1. rhombohedral Sc2BiS (scandium bismuth sulfide) (space group R-3m, no. 166): Ziman's formula (on r²SCAN's electron-phonon coupling, with PBEsol's spin-orbit correction) rise of the phonon-limited resistivity with temperature at 300 K in r2SCAN, with any correction for spin-orbit coupling 0.367 % per K
2. (010)-oriented beta-zinc molybdate surface: r²SCAN+rVV10 ionization potential 7.40 eV
3. tetragonal CaTi4O9 (calcium titanium oxide) (space group P4/n, no. 85): DFT-HSE06 net magnetic moment 0.00 μB per atom
4. monoclinic OsSb4 (osmium antimonide) (space group C2/m, no. 12): DFT-r2SCAN net magnetic moment 0.00 μB per atom
5. monoclinic PdAuO2 (palladium gold oxide) (space group C2/m, no. 12): DFT-r2SCAN transmittance of daylight through a film 10 nm thick 43 %, plasmonic quality −ε1/ε2 at 633 nm 0.00, reflectance at 633 nm 39 %, contrast of the reflectance between polarisations at 633 nm 4 points, mean ε2 of the transitions between bands from 800 to 2500 nm 13.9, mean absorption of a small sphere in water from 700 to 1350 nm 5.6 μm² per μm³
6. tetragonal KAgSe (potassium silver selenide) (space group P4/nmm, no. 129): DFT-HSE06 calculated least direct gap 1.43 eV
7. trigonal Mg2Al2Po5 (space group P-3m1, no. 164): r²SCAN+rVV10 net magnetic moment 0.00 μB per atom
8. tetragonal CdBe4Te5 (cadmium beryllium telluride) (space group I-4, no. 82), gap: HSE06, wavelength: 589, thickness: 500: DFT-r2SCAN calculated Kane energy of the transition across the least direct gap 0.09 eV
9. triclinic Sr2La2MgTi3O12 (space group P1, no. 1): G0W0 from r²SCAN (remark: or more) electron mass by G0W0, in the heaviest direction 50 mₑ
10. rhombohedral Sr2SeS (space group R-3m, no. 166): DFT-HSE06 calculated least direct gap 3.73 eV
11. rhombohedral ZnSn(BO3)2 (space group R-3, no. 148): harmonic phonons in HSE06 (as a correction to r²SCAN's) mean phonon frequency by HSE06 540 cm⁻¹, zero-point energy by HSE06 100.5 meV per atom, lowest phonon among the waves that double the cell (negative if imaginary) by HSE06 85 cm⁻¹, highest phonon by HSE06 1420 cm⁻¹
12. orthorhombic Nd2TiO5: r²SCANh formation energy -3.67 eV per atom
13. rhombohedral In3Te4 (indium telluride) (space group R-3m, no. 166): r²SCAN+rVV10, harmonic lowest phonon among the waves that double the cell (negative if imaginary) by r2SCAN 11 cm⁻¹, highest phonon at Γ without the LO shift by r2SCAN 158 cm⁻¹, lowest optical phonon at Γ (negative if imaginary) by r2SCAN 21 cm⁻¹, mean phonon frequency by r2SCAN 93 cm⁻¹, zero-point energy by r2SCAN 17.2 meV per atom, ratio of the lowest phonon gap's upper edge to its lower (1 if there is no gap) by r2SCAN 1
14. SrBi2O6 (space group P-31m): r²SCAN+rVV10 lattice thermal conductivity along a at 300 K by the Boltzmann equation in r2SCAN 7.62 W/(m K), lattice thermal conductivity along b at 300 K by the Boltzmann equation in r2SCAN 7.62 W/(m K), lattice thermal conductivity along c at 300 K by the Boltzmann equation in r2SCAN 4.16 W/(m K), free path beyond which half of the heat is carried at 300 K by the Boltzmann equation in r2SCAN 39.0 nm, mean lattice thermal conductivity with one isotope of each element at 300 K by the Boltzmann equation in r2SCAN 6.47 W/(m K), share of the heat-carrying phonons' scattering that is by four-phonon collisions at 300 K by the Boltzmann equation in r2SCAN 4.6 %
15. orthorhombic Sc3Se4 (scandium selenide) (space group Cmmm, no. 65): linear response in r²SCAN electron-phonon coupling λ 0.23
16. delafossite PdCrO2: DFT-r2SCAN share of sunlight that a flat surface absorbs 62 %, transmittance of daylight through a film 10 nm thick 57 %, plasmonic quality −ε1/ε2 at 633 nm 0.00, reflectance at 633 nm 24 %, mean ε2 of the transitions between bands from 800 to 2500 nm 4.7, mean absorption of a small sphere in water from 700 to 1350 nm 13.0 μm² per μm³
17. trigonal ZrGe2O6 (space group P-31m, no. 162): DFT-r2SCAN lattice thermal conductivity in its best direction at 300 K by the Boltzmann equation in r2SCAN 17.75 W/(m K)
18. tetragonal Cu3BS4 (space group I-42m, no. 121): Boltzmann equation in r²SCAN+rVV10 share of the lattice thermal conductivity that is tunnelling between modes at 300 K by the Boltzmann equation in r2SCAN 0.98 %, mean width of the phonons, as a share of their frequency, at 300 K by the Boltzmann equation in r2SCAN 1.24 %
19. cubic Os3Si7 (osmium silicide) (space group Im-3m, no. 229): DFT-r2SCAN width of the hyperbolic range of photon energy 0.00 eV, chroma C* 6, lightness L* 58.3, redness a* 4, yellowness b* -5, least plasma energy over polarisations 2.47 eV
20. hexagonal PbTaS2 (lead tantalum sulfide) (space group P-6m2, no. 187): DFT-r2SCAN density 9.00 g/cm³, energy above competing phases 69 meV/atom, cohesive energy 5.08 eV/atom, states at Fermi level 0.27 per eV per atom
21. (102)-oriented tetragonal CdBeGe2N4 surface (space group I-4, no. 82): DFT-r2SCAN surface energy 1.72 J/m²
22. Ge4Te3Se (space group R3m): DFT-HSE06 calculated band gap 0.48 eV
23. corundum-type indium oxide: DFT-r2SCAN formation energy -1.83 eV per atom [lab value: formation enthalpy -925.92 kJ/mol (α, 298 K)]
24. orthorhombic La2Y2As3S (space group Cmmm, no. 65): r²SCAN, with independent particles film's extinction coefficient k at 193 nm 2.07, film's refractive index n at 193 nm 2.08
25. hexagonal Y3InN2 (yttrium indium nitride) (space group P6_3/mmc, no. 194): DFT-r2SCAN density 5.98 g/cm³, energy above competing phases 49 meV/atom, cohesive energy 5.53 eV/atom, states at Fermi level 0.32 per eV per atom
26. monoclinic intermetallic Lu2NiSn2 (space group C2/m, no. 12): r²SCAN+rVV10 shear modulus 41 GPa, Young's modulus 107 GPa
27. tetragonal MgHgZn2S4 (magnesium mercury zinc sulfide) (space group I-42m, no. 121), (103)-oriented surface: r²SCAN+rVV10 surface energy 0.74 J/m²
28. orthorhombic Y2GaP (yttrium gallium phosphide) (space group Cmcm, no. 63), (101)-oriented surface: DFT-r2SCAN work function 3.54 eV
29. Zr2PtSi2 (space group C2/m): DFT-r2SCAN density 8.42 g/cm³, energy above competing phases 40 meV/atom, cohesive energy 6.37 eV/atom, states at Fermi level 0.46 per eV per atom
30. orthorhombic Zn2GeSiN4 (space group Pmn2_1, no. 31): the Wannier-Mott model (on r²SCAN's masses and permittivity) (remark: by the Wannier-Mott model) calculated binding energy of the exciton that the optical gap counts 0.11 eV
31. LaCu2Ge2 (space group I4/mmm), (112) surface: DFT-r2SCAN surface energy 1.21 J/m²
32. monoclinic Cd2MoO4(SeO3) (space group P2_1, no. 4): DFT-r2SCAN lattice thermal conductivity in its best direction at 300 K by the Boltzmann equation in r2SCAN 1.00 W/(m K)